Simulation summary

surface reaction RuF5(ads) + AlH3(ads) → AlH3F(ads) + RuF4(ads) on Al/Ru-terminated RuAl(110)
functional: optB88-vdW//rev-vdW-DF2
remark: this method puts whole depositions too far uphill
reaction energy (each species adsorbed separately): -1.63 eV

InGaZnO$_4$ (indium gallium zinc oxide) in P2/m, Ga-site Al paired with a Zn-site vacancy (Al$_{Ga}$–V$_{Zn}$), no cation disorder, net spin moment per supercell 1 μB in charge state +1 and 0 μB in charge state 0
functional: HISS
remark: one charge is never the lowest (negative U)
mass-weighted displacement ΔQ between the charge states (+1/0): 3.28 amu^½ Å
largest displacement of an atom between the charge states (+1/0): 0.26 Å

N on O's site near the interface of SiO2 on the polar faces of GaN, 6.0 Å into the amorphous SiO2 from interface 2, the N face, (000-1), of GaN against SiO2, at a site bonded to 2 Si
functional: HISS
remark: one site in one model; includes a wider rearrangement of the stack; not converged with the cell's size; the same calculation in HSE06 missed its lab check
effective correlation energy U (charge +2): 1.21 eV
effective correlation energy U (charge +1): -1.46 eV

(101) face of alpha-cristobalite SiO$_2$ carrying 4.9 hydroxyls per square nanometre as single silanols, C atom (in C2H7NSi; bonded to 3 H and N; one of 2 alike) of the adsorbed product of the step O-SiH(NMe2)2* + H → O-SiH(NMe2)* + HNMe2 (earlier: SiH(NMe2)3 binds at O-H and loses NMe2 as HNMe2), 0.61 nm⁻² coverage
functional: PBEsol ΔSCF on r²SCAN+rVV10 geometries
remark: not checked against measurements; the product may have lower forms
core-level C 1s binding-energy shift (relative to C bonded to 3 H and N in gaseous SiH(NMe2)3): 0.19 eV